Within DFT (LDA), TiInO3 (space group R3c) is found to have a lowest zone-center optical phonon frequency (negative if imaginary) of 35.78 cm-1.